{"compound": "W2Ir9Pd", "space_group": "P4/mmm", "method": "r2SCAN", "DOS near EF (about ±0.4 eV) [states/eV per atom]": 0.624}
{"compound": "Nb2O2F3", "space_group": "C2/c", "system": "Cl_{O} defect, 1 in 8", "method": "r2SCAN+D3(BJ)", "DOS near EF (about ±0.4 eV) [states/eV per atom]": 0.303}
{"compound": "In3Te4", "space_group": "R-3m", "system": "Ir_{In} defect (site 2 of 2), 1 in 12", "method": "r2SCAN+rVV10", "DOS near EF (about ±0.4 eV) [states/eV per atom]": 0.199}
{"compound": "NiCo3Al2", "space_group": "P4/mmm", "method": "HSE06", "DOS near EF (about ±0.4 eV) [states/eV per atom]": 0.278, "spin polarisation of the electronic states near the Fermi level [%]": -3.53, "largest local magnetic moment (spin contribution) [μB]": 1.803}
{"compound": "LaZrPd6", "space_group": "P4/mmm", "system": "neutral Pd-on-Zr antisite, 32-atom cell", "method": "PBEsol", "DOS near EF (about ±0.4 eV) [states/eV per atom]": 0.507}
{"compound": "TiMnCu4In2", "space_group": "P4/mmm", "method": "MS0", "DOS near EF (about ±0.4 eV) [states/eV per atom]": 0.385, "spin polarisation of the electronic states near the Fermi level [%]": 10.41, "largest local magnetic moment (spin contribution) [μB]": 3.977}
{"compound": "MgPd6Zn5", "space_group": "Cmmm", "method": "r2SCAN", "DOS near EF (about ±0.4 eV) [states/eV per atom]": 0.247}
{"compound": "Hf5TaC2", "space_group": "P3m1", "method": "PBEsol", "DOS near EF (about ±0.4 eV) [states/eV per atom]": 0.764}
{"compound": "Ru9Zn7Sb8", "space_group": "Fm-3m", "system": "Mg_{Zn} defect (8-fold site), 1 in 7", "method": "optB88-vdW", "DOS near EF (about ±0.4 eV) [states/eV per atom]": 0.735}
{"compound": "ZrNi6Si4", "space_group": "P-6m2", "method": "AM05", "remark": "doubtful: the average over energy may be far from the value at the Fermi level itself, and can even change the other way", "DOS near EF (about ±0.4 eV) [states/eV per atom]": 0.505}
{"compound": "Pd4NiAlP", "space_group": "P4/mmm", "system": "Zn_{Pd} defect, 1 in 16", "method": "r2SCAN", "DOS near EF (about ±0.4 eV) [states/eV per atom]": 0.316}
{"compound": "Rb2Mo3As3", "space_group": "P-6m2", "system": "V_{Rb}^{×} defect (site 1 of 2), 32-atom cell", "method": "PBEsol", "DOS near EF (about ±0.4 eV) [states/eV per atom]": 0.605}
{"compound": "BaLiCuAs2", "space_group": "P4/nmm", "method": "HSE06", "DOS near EF (about ±0.4 eV) [states/eV per atom]": 0.304}
{"compound": "Ge3Te4", "space_group": "R-3m", "system": "Sn_{Ge} defect (site 1 of 2), 1 in 12", "method": "LDA", "DOS near EF (about ±0.4 eV) [states/eV per atom]": 0.538}
{"compound": "Nb2Ru2CN", "space_group": "Imma", "method": "r2SCAN", "DOS near EF (about ±0.4 eV) [states/eV per atom]": 0.605, "arithmetic mean of the Voigt and Reuss shear moduli [GPa]": 169.0, "E_VRH [GPa]": 425.9, "VRH Poisson's ratio": 0.260, "polycrystalline P-wave velocity [km/s]": 7.423, "transverse wave speed cT in a polycrystalline solid [km/s]": 4.227}
{"compound": "CoCu5Al4", "space_group": "C2/m", "system": "Co_{Cu}^{×} defect (next to 5 Al, 2 Co and 4 Cu), 30-atom cell", "method": "r2SCAN", "DOS near EF (about ±0.4 eV) [states/eV per atom]": 0.344, "spin polarisation of the electronic states near the Fermi level [%]": -23.30, "M_tot per cell [μB]": 6.21, "largest local magnetic moment (spin contribution) [μB]": 1.744}